Computed values

a-SiO2 with F (reconstructed), one impact of a neutral 5 eV O atom, θ = 0°, impact point 0.1 Å from the uppermost Si atom, impact parameter 0.89 Å to an F at +0.8 Å and 0.10 Å to an Si at −0.4 Å relative to the top, T_s = 0 K, depth positive below the highest host atom, negative above by r2SCAN molecular dynamics (remark: the total energy wasn't well conserved; one trajectory, not a mean; a learned potential made the glass) → kinetic energy of the projectile (at 1.2 fs) 5.02 eV, kinetic energy of the projectile (at 9.3 fs) 4.95 eV, kinetic energy of the projectile (at 17.7 fs) 3.85 eV, kinetic energy of the projectile (at 21.9 fs) 2.53 eV, kinetic energy of the projectile (at 30.7 fs) 1.79 eV, kinetic energy of the projectile (at 45 fs) 1.31 eV